DFT results

clean MgO(100), Hf atom (bonded to 4 Cl, and to O of the surface) of intact adsorbed HfCl4, coverage 0.71 per nm² by r2SCAN on r2SCAN+rVV10 geometries (remark: a bond of the surface opens; less sure, as electrons probably drifted into a level that the hole pulls down) → net Bader charge of the core-ionized hafnium atom, core-hole charge included 2.41 e, number of electrons gained by the adsorbate on core-hole formation from Bader analysis, which overestimates the charge transfer 0.32
a shorted capacitor of wurtzite AlN (0001) between Al-ended NiAl(001) electrodes, 8 cation planes thick, CsCl-type NiAl strained to fit the film, abrupt single-domain model by r2SCAN+rVV10 (remark: the same calculation in HSE06 missed its lab check; the electrode is strained by up to 6.0%) → n-type SBH (polarization away from the interface) 1.86 eV, electron injection barrier at the electrode to which the polarization points 2.81 eV, hole barrier height for polarization directed away from the interface 3.10 eV, Schottky barrier for holes Φ$_{Bp}$ (P toward the contact) 2.14 eV
amorphous 1:1:2 indium-gallium-zinc oxide, O atom (bonded to 1 Ga and 2 Zn; 2.82 Å from the defect) at interstitial H (charge -1; as a hydroxyl; nearest metals Zn at 2.4 Å, Zn at 2.5 Å, In at 2.7 Å, Zn at 2.8 Å and Zn at 3.3 Å) by LAK on r2SCAN geometries (remark: such values missed their lab check; a learned potential made the glass; metals trap two of the electrons, and in HSE06 such forms are almost never as stable as charge +1; includes a lasting rearrangement of the glass) → ¹⁷O quadrupole coupling constant (C_Q) 3.62 MHz
the gas-phase dissociative ionization e⁻ + ZnF(OH) → Zn(OH) + F⁺ + 2 e⁻ by PBE0-D3(BJ)//ωB97X-D3(BJ) (remark: not checked against measurements) → thermochemical onset at 0 K 22.52 eV
perovskite (SrTiO$_3$)_4 cell with La occupying 2 of the Sr positions and 1 more left vacant, lowest arrangement found, stress-free, space group Amm2, pseudocubic axes a ≤ b ≤ c by GGA-PBEsol (remark: the same calculation in PBEsol on the r2SCAN+rVV10 structure missed its lab check) → clamped-ion permittivity ε$_∞$,a 6.38, ion-clamped dielectric constant along b 6.35, optical dielectric constant along the c axis 6.32
GaN with 8.33% cation-site B doping in the layered-hexagonal (h-BN-type) phase, layers held planar, clamped to the wurtzite phase's (0001) plane at 0% biaxial strain, one quasi-random Ga44B4N48 cell by r2SCAN+rVV10 → average volume per cation 21.96 Å³, c/a ratio 1.662, σ$_∥$ (mean in-plane stress, tensile positive) -13.4 GPa
an isolated pair of neutral Ar and Te atoms, lowest electronic state found, head-on collision, by centre-of-mass energy by scalar-relativistic MP2 (remark: not checked against measurements) → minimum internuclear distance at a collision energy of 1000 eV 0.599 angstrom, minimum internuclear distance at a collision energy of 3000 eV 0.4034 angstrom
InGaZnO4 (P2/m), W on In's site next to interstitial O, with its cations ordered, in its lowest form at each charge by r²SCAN (remark: not checked against measurements) → lowest diagonal component of the elastic dipole tensor in its principal axes, for charge state +3 and a Fermi level at the valence band edge (positive if it swells the crystal) 0.9 eV, P$_2$ (principal elastic dipole components ordered P$_1$ ≤ P$_2$ ≤ P$_3$, positive = expansive), q = +3, E$_F$ = E$_{VBM}$ 12.6 eV, elastic dipole tensor, max. principal value (q = +3, E$_F$ at VBM, > 0 for expansion) 29.2 eV
Cu(acac)2 adsorbed on Al-terminated θ-CuAl2(001) precovered with 15.9 Al per nm², 1.83 nm² cell, acac: acetylacetonate by rev-vdW-DF2 (remark: a bond is so stretched that an adsorbate may be little more than its pieces; an adsorbed state may be short-lived; it may split as it lands) → sum of net atomic Bader charges over the adsorbate -2.62 e, adsorption-induced work function shift Δφ -0.84 eV, highest harmonic wavenumber of the adsorbate 3117 1/cm
free-standing (100) slab of tetragonal (P42/nmc) ZrO$_2$ with 8 cation layers, indexed on a 3.6 × 3.6 × 5.2 Å cell, with 5 H2O taken up on each face per 37 Å² cell by r2SCAN+rVV10 (remark: not checked against measurements; some molecules are loosely bound and turn easily; sensitive to the arrangement of H) → magnitude of the vacuum potential step across the slab 0.01 eV
amorphous 5:1:6 indium-gallium-zinc oxide, O atom (neighbours Zn at 1.92 Å (which has 4 O), Zn at 1.94 Å (4 O), In at 2.20 Å (4 O), In at 2.30 Å (6 O); 2.79 Å from the defect) at an O vacancy (charge +1; the missing O was bonded to 1 In, 1 Ga and 2 Zn; nearest metals Ga at 1.9 Å, In at 2.0 Å, Zn at 2.0 Å, Zn at 2.8 Å and Zn at 2.9 Å) by HSE06 on r2SCAN geometries (remark: a learned potential made the glass; it may ionize in a larger cell; this form is never the stable one in HSE06) → s-projected atomic spin population (PAW sphere) 0.005 electrons, p-projected spin density integrated over the atomic PAW sphere 0.041 electrons
4H-SiC(0001) with all other sites capped by H, reaction SiH2(g) + CH3* → CH2(SiH3)* (insertion in a surface bond) at a surface Si atom, a neighbouring Si bears H, 0.98 nm² cell by ωB97M-V//r2SCAN+rVV10 (remark: not checked against measurements) → activation barrier relative to the adsorbed state 1.07 eV, reverse activation energy 3.13 eV